Calculated properties

Formula  System  Functional  Remark  Log10 of the forward rate constant in s⁻¹ (200 °C)  Log10 of the forward rate constant in s⁻¹ (300 °C)  Log10 of the forward rate constant in s⁻¹ (400 °C)  Log10 of the reaction probability per collision from the gas (300 °C, if the layer doesn't block it)
the reaction Si2Cl6* → SiCl2SiCl3* + Cl* on Si-terminated C54-TiSi2(111) precovered with 3.3 (Cp) per nm²  1.82 nm² cell  harmonic transition-state theory on rev-vdW-DF2  this method missed its lab check on clean surfaces' barriers; the barrier may be too high, as the path starts above the reactants' lowest state; the barrier may be too low, as DFT didn't follow the whole path; may be too fast, as any rise to the separated fragments isn't counted  -1.6  1.0  2.8  -11.5